With RPBE//r²SCAN+rVV10, we obtain for the removal of one surface atom as SiF(g) on Si(100)(2×1)-Br (one Br atop each dimer atom) with 5.1 F per nm² substituted for Br (1.18 nm² surface cell) (remark: not checked against measurements; an upper bound) an E_rem, lowest value among the sites found, any ligands sourced from the surface of 5.11 eV. Calculations on a niobium–silicon defect pair (Nb_Hf–Si_Hf) in monoclinic hafnium oxide (charge -1, spin 1, about C1 symmetry, nucleus: Nb with 7 O at 2.10 to 2.31 Å, part of the defect and with the most spin) with PBEsol on HSE06 geometries (remark: not checked against measurements) yield a ⁹³Nb quadrupolar coupling constant (C_Q) of -57.4 MHz. With PBEsol + Landauer transport, we obtain for the Sn impurity in a Σ3 [1-10](112) symmetric tilt boundary of FCC Ir (substitutional at Ir site, 5.52 solute atoms/nm²) (remark: the same calculation in r2SCAN missed its lab check on pure metals' clean boundaries; may not be converged) an additional specific resistance due to the solute of 0.259 fΩ m², a resistance–area product (RA) of 0.822 fΩ m², an average probability of electron reflection of 62.4 % and an area-normalized Landauer conductance of 0.7586 ×10¹⁵ S/m². With r²SCAN ΔSCF, we obtain for a Ga atom (neighbours O at 1.84, 1.88 and 1.90 Å; H at 1.54 Å; nearest metal In at 3.02 Å; 1.54 Å from the defect) at an O vacancy with one H 3.7 Å away (charge -1; as H on metal; the missing O was bonded to 1 In and 2 Ga; the metals nearest to the vacant site are In at 1.5 Å, In at 2.0 Å, In at 2.4 Å, In at 3.3 Å and Ga at 3.3 Å) in amorphous In-Ga mixed oxide with a molar In-to-Ga ratio of 1:1 (remark: not checked against measurements; a learned potential made the glass; it may ionize in a larger cell; metals trap two of the electrons, and in HSE06 such forms are almost never as stable as charge +1; without the cell's charged background, about 0.2 eV higher per unit of positive charge) an E_B(Ga 2p) − ⟨E_B(Ga 2p, defect-free film)⟩ of -0.21 eV. Calculations on CCHCH2CHCCHCO(ads) → CCHCH2CHCCHC(ads) + O(ads) on the Pt(111) surface with RPBE//rev-vdW-DF2 (remark: not checked against measurements) yield a Δ_rE for separately adsorbed species of 1.52 eV. With RPBE on rescaled r²SCAN geometries, we obtain for cleavage through a sheet of Fe on Rh sites in the (111) plane of Rh (Fm-3m) (4.0 Fe per nm² or 1 per 4 primitive cells of the plane, neutral cell, cut between atomic planes 2.19 Å apart) (remark: not checked against measurements) a relaxed cleavage energy (sum over both faces) of 3.68 J m⁻². Calculations on the electron-attachment-induced fragmentation of vapor-phase CuCl(PF3) into Cu(PF3)⁻ and neutral Cl with CCSD(T)//ωB97X-D3(BJ) (remark: not checked against measurements) yield a thermodynamic threshold energy at 0 K of 3.71 eV. With r²SCAN+rVV10 with HSE06 band edges + a hydrogenic model with r²SCAN's band mass, we obtain for Ca on As's site in As2Se3 (C2/m) (on the 4i site with 6 Se neighbours at a mean 2.68 Å, in the growth that favours it most, with chemical potentials relative to the elements of -4.65 eV for Ca and -0.31 eV for As) (remark: not checked against measurements) a charge-state 0 formation energy (E_F at the VB maximum) of 1.03 eV. Calculations on a silicon–zirconium defect pair (Si_La–Zr_La) in hexagonal lanthanum oxide (+2 charge state, slightly distorted from Cs to C1 symmetry) with PBEsol at r²SCAN's lattice yield an interatomic distance d_Si–O from the defect Si, averaged over 4 adjacent O atoms of 1.670 angstrom. With PBEsol on HSE06 geometries, we obtain for a titanium–vacancy defect pair (Ti_Mg–V_O) in rocksalt magnesium oxide (charge 0, spin 1, about C4v symmetry, nucleus: Mg with 6 O at 2.09 to 2.11 Å, 3.07 Å from the atom with the most spin, mean of 4 alike) a ²⁵Mg nuclear quadrupole coupling constant of -0.29 MHz and a spin density integrated over the atom's Voronoi cell of 0.005 electrons. With HSE06 on r²SCAN geometries, we obtain for a Ga atom (bonded to 5 O at 1.87 to 2.25 Å) in amorphous In-Ga mixed oxide with a molar In-to-Ga ratio of 2:1 (defect-free quenched configuration #3) (remark: such values missed their lab check; a learned potential made the glass) a ⁷¹Ga C_Q of 16.0 MHz. With r²SCAN+rVV10//rev-vdW-DF2, we obtain for Al(CH3)3 adsorbed on the Mo(110) surface precovered with 6.2 × 10^14 O atoms/cm² (surface cell area 1.12 nm²) (remark: the same calculation in rev-vdW-DF2 missed its lab check on clean surfaces; an adsorbed state may be short-lived) an adsorption energy ΔE_ads (exothermic negative) of -1.62 eV and a change in adsorbate binding energy from the clean surface (positive = weakened, negative = strengthened) of 0.55 eV. With PBEsol on r²SCAN geometries, we obtain for an interstitial Sb atom in phosphosilicate glass with P/Si ratio 1/8 (-1 charge state, Fermi level at the middle of the gap, averaged over supercells using the most stable site in each) (remark: not checked against measurements; the glass is a bond-switching model) a solution energy relative to bulk Sb of 3.63 eV and a solution energy relative to a free Sb atom of 0.53 eV. With HSE06, we obtain for a hafnium–lanthanum defect pair (Hf_Zr–La_Zr) in monoclinic zirconia (P21/c) (charge 0, spin 1/2, about C1 symmetry, nucleus: Zr with 7 O at 2.04 to 2.25 Å, 3.19 Å from the atom with the most spin) (remark: a lower, rearranged state exists; the isotropic part is numerically unsure by about 3 MHz; the isotropic part lacks core polarization) an a_iso(⁹¹Zr) of 4.59 MHz. With r²SCAN+rVV10, we obtain for layered hexagonal (held flat) Al0.75Sc0.25N with Ca on 4.17% of the cation sites and Si on 4.17% of the cation sites (stress-free, one quasi-random Al32Sc12Si2Ca2N48 cell) an ECN of Al of 4.5, a mean bond length of aluminum atoms of 1.968 angstrom, an ECN of Si of 4.5, a mean bond length of silicon atoms of 1.860 angstrom, an ECN of Sc of 4.8 and a mean bond length of scandium atoms of 2.110 angstrom. Calculations on the band of the antisymmetric Mo-F stretch of F bonded to Mo and Ru (mixed with the Ru-F stretch of F bonded to Mo and Ru; skeletal bend at Mo bonded to five F and three Ru; the lower in wavenumber of 2 such; one mode per cell) at the reacting site after the step MoF6 → MoF5* + F* on Ru(0001) with no preadsorbed species (cell area 1.0 nm²) with r²SCAN+rVV10 (remark: such values missed their lab check in r2SCAN+rVV10; the product may have lower forms) yield a harmonic vibrational frequency of 336 1/cm.